Ga-site vacancy close to the interface of SiO2 on the polar GaN faces, 3.3 Å from the SiO2/Ga-face GaN(0001) interface (interface 1), on the GaN side; HISS (remark: one site in one model; a metastable level in HSE06; a broken-symmetry spin state; the same calculation in HSE06 missed its lab check); +1/0 trap level above the GaN valence band edge: 0.98 eV
solution-phase reaction HF + Ge(OH)3(NHGeF3) → GeF4 + Ge(OH)3(NH2) (solvent: water), undissociated solutes at 1 mol L⁻¹ in pure water, no explicit solvent molecules; PBE0-D3(BJ)/SMD//B3LYP-D4 (remark: checked against only a few measurements; the continuum hydrates HF too weakly); ΔG at 25 °C: 0.1 kJ/mol
beta-silicon nitride (P63/m, no. 176), Si–Si defect pair (Si_{N}–Si_{N}), charge +1, spin 1/2, on the N site with 3 Si at a mean 1.73 Å and the N site with 3 Si at a mean 1.73 Å, about C3 symmetry, nucleus: N with 3 Si at 1.71 to 1.73 Å, 5.42 Å from the atom with the most spin, mean of 3 alike; HSE06 (remark: this charge is never the stable one); ¹⁴N isotropic hyperfine coupling constant: 0.56 MHz; dipolar hyperfine coupling T of ¹⁴N (A∥ = A_iso + 2T): 0.15 MHz; CQ(¹⁴N): -2.26 MHz; nuclear quadrupole coupling asymmetry η: 0.28; N↑ − N↓ in the atom's Voronoi cell: 0.002 electrons; l = 1 component of the spin population in the atom's PAW sphere: 0.002 electrons
3C-silicon carbide, P–vacancy defect pair (P_{Si}–Va_{C}), 3C polytype, charge +2, spin 1/2, about C3v symmetry, nucleus: C with 4 Si at 1.88 to 1.89 Å, 4.68 Å from the atom with the most spin, mean of 3 alike; r2SCAN on HSE06 geometries (remark: in a test radical the isotropic part was over 25% off the all-electron value); ¹³C Fermi contact term a: 6.26 MHz; b(¹³C) (where A∥ = a + 2b): 1.51 MHz